Formula & Case & Functional & Remark & C 1s BE shift relative to C coordinated to 3 H and one Ga in trimethylgallium (TMG) vapor [eV] \\
\hline
hydroxylated (010) surface of β-Ga$_2$O$_3$ with OH densities of 5.8 nm⁻² (terminal) and 5.8 nm⁻² (bridging) & C atom (in C2H6GaO3; bonded to 3 H and Ga) of the adsorbed product of the step O-GaMe2* + O3 → O-GaMe(OOOMe)* (earlier: GaMe3 binds at O-H and loses Me as CH4), adsorbed at an areal density of 0.73/nm² & HSE06 ΔSCF on r²SCAN+rVV10 geometries & not checked against measurements; the product may have lower forms & -0.04 \\